Simulation summary

formula  symmetry  system  theory  mean N–Si distance over 3 neighbors of the defect N atom in a 64-site cell with one k-point [angstrom]  net spin magnetic moment [Bohr magnetons]
diamond cubic Si  Fd-3m  N on Si's site next to Te on Si's site, charge +1, C3v symmetry  DFT-r2SCAN  1.841  0